Compound & Case & Functional & Remark & Standard deviation of the whole ESR pattern from In, Ga and H hyperfine splittings (mean over 10 sites) [mT] & Standard deviation of the whole ESR pattern from In, Ga and H hyperfine splittings (lowest of 10 sites) [mT] & Standard deviation of the whole ESR pattern from In, Ga and H hyperfine splittings (highest of 10 sites) [mT] & Scatter (1σ) of the standard deviation of the whole ESR pattern from In, Ga and H hyperfine splittings (over 10 sites) [mT] \\
\hline
a-InGaZnO (In:Ga:Zn = 2:1:3) & O vacancy holding one H (charge 0; with one electron trapped on metals) & LAK on r2SCAN geometries & not checked against measurements; a learned potential made the glass; such forms are almost never the stable ones; most sites may ionize in a larger cell; some sites aren't minima in HSE06; some sites have a separate and much higher structure than the next lower charge's & 238.5 & 14.5 & 550.8 & 185.1 \\